1. Ir(111) with 3.9 O/nm² on the terrace, etch step *IrO2 + *O → IrO3(g) (the Ir is an adatom, and takes O from the terrace), surface unit cell of 1.02 nm²: r²SCAN+rVV10 (remark: its electronic state is in doubt) Ir-O distance at the transition state (a bond that the reaction forms) 2.27 Å, Ir-O distance at the transition state (a bond that the reaction breaks, shorter of two) 2.00 Å, Ir-O distance at the transition state (a bond that the reaction breaks, longer of two) 2.44 Å, lower bound on the transition state's imaginary frequency 232 cm-1